Q: What does rev-vdW-DF2 give for diffusion of subsurface N toward the Mo(110) surface (6 N* per cell, areal density 10.7 nm⁻², weakest-binding N emerging from its minimum-energy site ≤ 2.15 Å deep to its minimum-energy surface site, other N* staying adsorbed) (remark: not checked against measurements; the saddle leads to a state with another adatom moved)?
A: The overall activation barrier E$_{a}$ (not ZPE-corrected) is 1.57 eV, the change in the energy barrier on including zero-point energy is -0.04 eV and the attempt frequency at 300 °C is 9.4e+12 s⁻¹.

Q: What does HSE06-D3(BJ)//r²SCAN+rVV10 give for the reaction O-H* + Hf(OEt)4 → O-Hf(OEt)3* + EtOH (first ligand exchange) on alpha-cristobalite SiO$_{2}$ (101) surface, single silanol coverage 4.9 /nm² (in-plane supercell area 1.63 nm²) (remark: r2SCAN+rVV10 missed its lab check on barriers; no saddle was found; the barrier from the intact adsorbed state is unknown)?
A: The energetic span δE, max(E$_{j}$ − E$_{i}$) with state j after state i, desorption included is 0.86 eV.

Q: What does BEEF-vdW on rescaled rev-vdW-DF2 geometries give for diffusion of subsurface N toward the Ru(0001) surface (1.7 × 10¹⁴ N atoms/cm², migration from the most favorable site 2.15–4.3 Å deep to the most favorable one no deeper than 2.15 Å)?
A: The overall activation barrier E$_{a}$ (not ZPE-corrected) is 1.53 eV.

Q: What does r²SCAN+rVV10 on rescaled rev-vdW-DF2 geometries give for inward C diffusion at Rh(100) (from the most stable adsorbed state of C to its most stable absorbed state at depth ≤ 2.15 Å, at 1.7 atoms/nm²)?
A: The overall activation barrier E$_{a}$ (not ZPE-corrected) is 1.98 eV.